DFT results

hybrid DFT (HSE06) gives Na4BiInO6 (sodium bismuth indium oxide) in C2 a magnetic moment of 0.00 μB/atom. DFT (r2SCAN) gives ZrCd in P4/mmm a magnetic moment of 0.00 μB/atom. DFT (r2SCAN) predicts that LiSr2Fe2N3 (lithium strontium iron nitride) in C2/c has a magnetic moment of 0.00 μB/atom. r2SCAN+D4 gives HI2Y in P63/mmc a magnetic moment of 0.00 μB/atom. DFT (r2SCAN) predicts that F3HHf in R-3m has a magnetic moment of 0.00 μB/atom. r2SCAN+rVV10 gives beta-F2Sn a magnetic moment of 0.00 μB/atom. DFT (r2SCAN) predicts that LiPd intermetallic in Fd-3m has a magnetic moment of 0.00 μB/atom. r2SCAN+rVV10 predicts that AsNNiTh in P4/nmm has a magnetic moment of 0.00 μB/atom. r2SCAN+D4 gives ClH in P-6c2 a magnetic moment of 0.00 μB/atom. DFT (r2SCAN) gives CdClF in P4/nmm a magnetic moment of 0.00 μB/atom. DFT (r2SCAN) gives F3I5Sr4 in P-62m a magnetic moment of 0.00 μB/atom. DFT (r2SCAN) gives Mg3Pt4Sb4 (magnesium platinum antimonide) in P-43m a magnetic moment of 0.00 μB/atom. DFT (r2SCAN) predicts that HKNa2S2 in P63mc has a magnetic moment of 0.00 μB/atom. DFT (r2SCAN) gives SrNiSb (strontium nickel antimonide) in P63/mmc a magnetic moment of 0.09 μB/atom. rev-vdW-DF2 predicts that ClOSc in Pmmn has a magnetic moment of 0.00 μB/atom. DFT (r2SCAN) gives KCdSn3 intermetallic in I4mm a magnetic moment of 0.00 μB/atom. DFT (r2SCAN) gives filled skutterudite As12LaOs4 a magnetic moment of 0.00 μB/atom. DFT (r2SCAN) gives LaOs4Sb12 (lanthanum osmium antimonide) in Im-3 a magnetic moment of 0.00 μB/atom. DFT (r2SCAN) gives Ti4Ru5Sb2 (titanium ruthenium antimonide) in P-3m1 a magnetic moment of 0.00 μB/atom. DFT (r2SCAN) gives LiIrSb (lithium iridium antimonide) in P4/nmm a magnetic moment of 0.00 μB/atom. DFT (r2SCAN) gives S4SbTi2Tl in R-3m a magnetic moment of 0.00 μB/atom. DFT (r2SCAN) gives Heusler LaAu2In in Fm-3m a magnetic moment of 0.00 μB/atom. DFT (r2SCAN) predicts that Cs2F2O4Os in Cmc21 has a magnetic moment of 0.00 μB/atom. r2SCAN+rVV10 predicts that CsBaH3 (cesium barium hydride) in P4/mbm has a magnetic moment of 0.00 μB/atom.